DFT results

* SrGeO3 (space group R32), at 20 GPa: GGA-PBE mean electron effective mass 0.39 m_e
* ScLuO3 (space group R-3c): GGA-PBEsol mean electron effective mass 0.62 m_e
* Hf3SiO8 (space group Immm), -2.25% biaxial strain in the (100) plane, other dimensions held: GGA-PBEsol mean electron effective mass 0.91 m_e
* LiNbS3 (space group R3c), -4.5% biaxial strain in the (0001) plane, other dimensions held: GGA-PBE mean electron effective mass 0.55 m_e
* SnSi4C5 (space group R3m), +1.6% uniaxial strain along [0001], other dimensions held: GGA-PBE mean electron effective mass 0.34 m_e
* ZnSnO2 (space group P4mm): LDA+U mean electron effective mass 0.34 m_e
* SnSiC2 (space group P-4m2): r2SCAN+rVV10 mean electron effective mass 0.30 m_e
* beta-Zn2V2O7 (space group C2/m), at 1.5 GPa: GGA-PBE (remark: doubtful) mean electron effective mass 1.35 m_e
* Mg2CdZn3O6 (space group P3m1), -1% biaxial strain in the (11-20) plane: PBEsol+D3 mean electron effective mass 0.25 m_e
* PbNbAsO6 (space group P312): GGA-PBE mean electron effective mass 0.61 m_e
* CuYOS (space group R3m): GGA-PBEsol mean electron effective mass 0.31 m_e
* ScInAl2N4 (space group P3m1): rSCAN mean electron effective mass 0.31 m_e
* HfWO5 (space group Pmn2_1): DFT-LDA mean electron effective mass 0.73 m_e
* HgHF (space group F-43m): PBE+rVV10L mean electron effective mass 0.23 m_e
* In4Se3S (space group P3m1): rev-vdW-DF2 (remark: doubtful: the gap is so narrow that the bands may be inverted) mean electron effective mass 0.06 m_e
* SnSiO4 (space group I-4m2): mBJ mean electron effective mass 0.38 m_e
* Pb3ZrHf2O9 (space group P4/mmm): DFT-LDA (remark: doubtful) mean electron effective mass 0.26 m_e
* NaBrF (space group I4/mmm), at 3 GPa: DFT-LDA mean electron effective mass 0.57 m_e
* ZrGeO4 (space group Cmmm): r²SCAN mean electron effective mass 0.41 m_e
* HfZr4O10 (space group R-3m), at 10 GPa: r²SCAN mean electron effective mass 0.88 m_e
* La2CrO6 (space group I-42m), -1.5% biaxial strain in the (001) plane, other dimensions held: WC mean electron effective mass 1.30 m_e
* Sn2S3Se (space group Cm): BLYP+D3(BJ) (remark: doubtful) mean electron effective mass 0.33 m_e
* HfZrO4 (space group I4_1/a), +1% biaxial strain in the (001) plane: GGA-PBE mean electron effective mass 0.82 m_e
* wurtzite SnC (space group P63mc): optB88-vdW mean electron effective mass 0.06 m_e